DFT results

DFT (LDA) gives iodine on the selenium site (ISe) (site 3 of 5) in monoclinic Ge8SSe7 (Pm) (substituted fraction x = 1/14) (remark: doubtful: it includes the strain energy of another functional's geometry) a substitution energy E_sub of 0.38 eV.

DFT-PBEsol gives Hf substituting for Zr (next to 8 In, 1 Mg and 3 Zr) in MgZr5In6 (P-1) (1 in 10) a substitution energy E_sub of 0.36 eV.